Q: What does r2SCAN+rVV10 give for the reaction GeH2(g) → GeH2* (addition to dangling bonds; the Ge atom bridges the two sites) at the two atoms of one dimer (bare Ge and bare Ge) on otherwise H-passivated Ge(001)-2×1 surface (2.56 nm² simulation cell)?
A: The Ge–Ge interatomic distance in the product geometry, shorter of the two new bonds is 2.43 angstrom and the d_Ge–Ge in the final state (FS), longer of two bonds formed is 2.43 angstrom.